With SevenNet-l3i5 (machine-learned potential), we obtain for Mo2Fe3Ni4 (space group C2/m, monoclinic) a lowest optical phonon at the zone centre (negative if imaginary) of 79.47 cm⁻¹.
Calculations on TiMn2Se6 (space group P-3m1, trigonal) (under 4 GPa) with rev-vdW-DF2 yield a density of states within about 0.2 eV of the Fermi level of 0.513 states/eV per atom, a spin polarisation near the Fermi level of -32.64 % and a largest spin moment on one atom of 2.644 μB.